| crystal | space group | case | method | remark | result |
|---|---|---|---|---|---|
| α-cristobalite SiO2(101) with 4.9 NH2 per nm² | - | etch step (*O)2SiF2 + HF(g) + NH3(g) → (*O)SiF3 + *OH + NH3(g) (HF breaking the Si-O back bond, with NH3 as the proton's relay; once the site has reacted with 1 HF), 1.63 nm² cell | HSE06-D3(BJ)//r2SCAN+rVV10 with a ωB97M-V cluster correction | r2SCAN+rVV10 missed its lab check on barriers; the products lie above the transition state; the saddle covers only part of the step; the surface is metastable, as it has a lower form | activation energy from the adsorbed state 0.46 eV; transition state energy ETS referenced to the free reactants -0.67 eV |
| CHCCH(ads) on Ir(100) | - | - | RPBE//rev-vdW-DF2 | the same calculation in rev-vdW-DF2 missed its lab check | energy of formation from CH₄(g) and H₂(g) 3.69 eV |
| theta-Al₂O₃ | - | point defect Mg_{Al}, charge 0, spin 1/2, on the Al site with 6 O at a mean 1.93 Å, about C1 symmetry | PBEsol on HSE06 geometries | HSE06, which gave the structure, may spread the hole too far | total spin population on the Al atoms -0.01 electrons; total spin population on the Mg atoms 0.00 electrons; total spin population on the O atoms 1.01 electrons |
| the reaction SiHCl3* → SiCl3* + H* on Si-terminated tetragonal MoSi2(112) precovered with 16.9 F per nm² | - | 1.24 nm² cell | optB88-vdW//rev-vdW-DF2 | the same calculation in rev-vdW-DF2 missed its lab check on clean surfaces' barriers; the surface itself rearranges; the layer rearranges into a higher form than its reference, and a lower one may exist; the layer has a lower arrangement that the search missed; may include a further rebuilding of the surface; further bonds break past the saddle | reverse activation barrier from the separately adsorbed products 2.17 eV |
| 4H-SiC | - | nearest-neighbor V_{C}–Sc_{Si} pair, 4H polytype, charge -2, spin 1/2, on the hexagonal site of C and the quasi-cubic site of Si, about Cs symmetry, nucleus: Si with 4 C at 1.85 to 1.89 Å, 5.25 Å from the atom with the most spin, mean of 2 alike | r2SCAN on HSE06 geometries | - | ∫(ρ↑ − ρ↓) dV over the atom's Voronoi cell 0.006 electrons |
| adsorbate-free hexagonal La₂O₃(0001) | - | etch step ClF3(g) → ClF2 (on 3 La) + F (on 3 La), with the surface's La-O, La-O, La-O and O-O formed, and La-O parted (ClF3 breaking its Cl-F bond), 1.20 nm² cell | r2SCAN+rVV10 | - | slab valence band maximum (VBM) including surface states, relative to vacuum, before reaction -5.80 eV; vacuum-aligned LUMO level of the starting slab -1.34 eV |
| tetragonal Hf₀.₅Zr₀.₅O₂ in P42/nmc with Al at 6.25% and Gd at 6.25% of the cation sites and O vacancies at 3.12% of the O sites for charge neutrality | - | stress-free, one quasi-random Hf14Zr14Al2Gd2O62 cell | LDA | the same calculation in r2SCAN+rVV10 missed its lab check; the tetragonal cell is distorted, and is tetragonal only on average | ΔE relative to the polar Pca2_1 phase -60.3 meV per formula unit |
| Ag/Au(111) (single adatom, B step, triangular microfacet) | - | - | transition-state theory on PBEsol with r2SCAN+rVV10's prefactor | the same calculation in r2SCAN+rVV10 missed its lab check on barriers | ledge-diffusion hop rate per path along the step bottom at 25 °C 1.3e+07 s⁻¹; ledge-diffusion hop rate per path along the step bottom at 100 °C 1.3e+08 s⁻¹; ledge-diffusion hop rate per path along the step bottom at 250 °C 2e+09 s⁻¹; ledge-diffusion hop rate per path along the step bottom at 400 °C 8.8e+09 s⁻¹ |
| N₂O(ads) → N₂(ads) + O(ads) on Mo(110) at a CH₂CHCH₂ precoverage of 2.7 nm⁻² | - | 1.12 nm² cell | optB88-vdW//rev-vdW-DF2 | not checked against measurements; an adsorbed state may be short-lived; it may split as it lands | reaction energy for separately adsorbed reactants and products -3.04 eV |
| CH₃I(ads) on HfSi(210) (Si-term., b < c < a) | - | - | optB88-vdW//rev-vdW-DF2 | the same calculation in rev-vdW-DF2 missed its lab check on binding energies | Gibbs adsorption energy within the harmonic approximation at 200 °C and 10 Pa 0.11 eV; Gibbs adsorption energy within the harmonic approximation at 300 °C and 10 Pa 0.33 eV; Gibbs adsorption energy within the harmonic approximation at 400 °C and 10 Pa 0.55 eV |
| gaseous RuS | - | name: ruthenium monosulfide | binary-encounter-Bethe (BEB) theory on Hartree-Fock orbitals with an ωB97M-V threshold | not checked against measurements | total cross section for ionization by electron impact at 10 eV 0.830 Å² |
| clean mixed-dimer InP(001)-(2×4) surface | - | reaction CCl4(g) → CCl3* + Cl* (dissociative adsorption; CCl3 goes to the P atom and Cl to the In atom) at the two atoms of one dimer (bare In and bare P), 2.77 nm² cell | r2SCAN+rVV10 | not checked against measurements | E_ads of the unreacted molecule (negative = bound) -0.45 eV; energy of reaction, from isolated reactants to product -2.43 eV |
| ligand redistribution Ti(CH₃)₃Br(g) + Al(CH₃)₃(g) → Ti(CH₃)₄(g) + Al(CH₃)₂Br(g) | - | - | CCSD(T)//ωB97X-D3(BJ) | not checked against measurements | ΔrH(298 K) 36.0 kJ/mol |
| In-Ga-Zn oxide (amorphous, 3:1:1 metal atomic ratio) | - | In atom (neighbours O at 2.06, 2.13, 2.13, 2.14 and 2.23 Å; nearest metal In at 3.14 Å; 2.22 Å from the defect) at an O vacancy (charge +2; the missing O was bonded to 2 In and 1 Ga; nearest metals Ga at 2.1 Å, In at 2.2 Å, In at 2.3 Å, In at 3.1 Å and Zn at 3.4 Å) | r²SCAN | such values missed their lab check, which had only other elements; a learned potential made the glass | ¹¹⁵In quadrupolar coupling constant C_Q 296 MHz; EFG asymmetry parameter η 0.73 |
| c-In₂O₃ | - | point defect Tc_{In}, charge +3, spin 1/2, on the In site with 6 O at a mean 2.19 Å, about C2 symmetry, nucleus: In with 6 O at 2.10 to 2.34 Å, 3.4 Å from the atom with the most spin, mean of 2 alike | HSE06 | the isotropic part lacks core polarization | principal ¹¹⁵In hyperfine coupling constant of smallest magnitude 87.0 MHz; indium-115 hyperfine tensor eigenvalue with the second-largest absolute value 87.7 MHz; largest-magnitude principal value of the ¹¹⁵In hyperfine tensor 104 MHz |
| RuAl | Pm3̄m, No. 221 | Br bound to the Ru vacancy, Br next to 8 Al and 6 Ru | r²SCAN | - | minimum Br-Al distance 2.79 Å; minimum Br-Ru distance 2.96 Å; distance from Br to the nearest ideal Ru lattice site (vacant) 0.00 Å |